{"compound": "D019 MgCd3", "space_group": "P6_3/mmc", "system": "(0001) face, 5.0 Å film", "method": "DFT-PBE", "near-Fermi-level density of states (DOS, window half-width ≈ 0.2 eV) [states/eV per atom]": 0.331}
{"compound": "TiGeSi", "space_group": "C2/c", "system": "(001) surface, 8.7 Å film", "method": "DFT-PBE", "near-Fermi-level density of states (DOS, window half-width ≈ 0.2 eV) [states/eV per atom]": 0.771}
{"compound": "C11b Hf2Cu", "method": "DFT-PBE", "near-Fermi-level density of states (DOS, window half-width ≈ 0.2 eV) [states/eV per atom]": 0.480, "mean Fermi speed [10⁵ m/s]": 3.941}
{"compound": "fluorite-type Al2Au", "system": "(111) face, 6.9 Å film", "method": "DFT-PBEsol", "near-Fermi-level density of states (DOS, window half-width ≈ 0.2 eV) [states/eV per atom]": 0.614}